Simulation summary

chalcopyrite CuGaSe₂ was studied in r2SCAN, where its ratio of bulk to shear moduli (K/G) equals 2.16, its longitudinal speed of sound equals 4.51 km s⁻¹, its shear-wave speed c_s equals 2.41 km s⁻¹, its Debye-averaged speed of sound equals 2.69 km s⁻¹, its θ_D equals 287 K and its minimum lattice thermal conductivity κ_min equals 0.67 W/(m·K). As measured, it has a Debye temperature of 280 K (chalcopyrite).